crystal  symmetry  theory  remark  net magnetic moment μ [Bohr magnetons per atom]  expt.
BiSb2Te3  P-3m1  HSE06+D3  -  0.00  -
InAl31Ge16Te16  P2  HSEsol  -  0.00  -
RuSn2  I4/mcm  r2SCAN meta-GGA  -  0.00  -
CrVO4-type InPO4  Cmcm  HSEsol  -  0.00  -
Bi3SbTe6  R3m  r2SCAN+rVV10  -  0.00  -
Ba24Te15SeO72  P3m1  r2SCAN meta-GGA  -  0.00  -
Ba8Ta7WO16N8  P4mm  r2SCAN meta-GGA  -  0.00  -
Ag18CuN6Se5O18  P3  r2SCAN meta-GGA  -  0.06  -
rubidium iron molybdate  P-3  r2SCAN+U+rVV10  -  0.00  -
VMoB2  Amm2  r2SCAN meta-GGA  -  0.00  -
Cs4CdAs14  P21/c  r2SCAN+rVV10  -  0.00  -
Mn2CrO4  C2/c  HSE06 hybrid DFT  -  0.00  Mn2CrO4 (spinel): saturation moment per atom = 0.154 μB
Mg4VO5  I4/m  r2SCANh  -  0.00  -
AcCdIn2  Pnma  r2SCAN meta-GGA  -  0.00  -
Mg16Co15PdGe16  I-42m  r2SCAN meta-GGA  the magnetic order is undecided  0.04  -
AgZnInTe3  Cm  HSE06 hybrid DFT  -  0.00  -
Ho5In2Te2  Cmce  r2SCAN meta-GGA  4f moments left out  0.33  -
Zn4TeSe3  I-42m  r2SCAN meta-GGA  -  0.00  -
CaNiAl4  Pmma  r2SCAN meta-GGA  -  0.00  -
Hf4SiN2H  Cmcm  r2SCAN meta-GGA  -  0.00  -
Zr6C3O2  C2/m  r2SCAN meta-GGA  -  0.00  -
AgHg8Cd23Te32  P-42m  r2SCAN+rVV10  -  0.00  -
Cd2ZnO3  Cmc21  HSE06 hybrid DFT  -  0.00  -
Mn4GeP  Pnma  r2SCAN meta-GGA  -  0.27  -
ZrWO4  I41/amd  r2SCAN+rVV10  -  0.00  -
gamma-lithium beryllium silicate  -  r2SCAN+rVV10  -  0.00  -
Mg31TlGe16  I-43m  B3LYP  -  0.00  -
Be8HgCd7Ge16P32  I-4  r2SCANh  -  0.00  -
TaGe2  P6222  DFT (PBEsol)  -  0.00  -
β-magnesium chloride  P-3m1  r2SCAN+rVV10  -  0.00  -
YRuO3  Pnma  r2SCANh  -  0.00  -
Mg2GaSbN4  Pmn21  r2SCAN meta-GGA  -  0.00  -